W(110) (clean surface), Mo(CO)6 adsorbed on a full inhibitor layer of acetylacetone (enol) (bound by Hacac → C5H7O2* + ½ H2; 2.7 per nm²), less one molecule per cell,, 1.48 nm² supercell
functional: r2SCAN+rVV10
remark: the adsorbed molecule has taken so much charge that it has all but reacted
shortest carbon–tungsten distance, from the molecule to the surface: 2.08 Å
Δz of the precursor's Mo from the undisturbed layer's top heavy atom, positive above it: -0.7 Å
Bader charge of the adsorbate: -3.71 e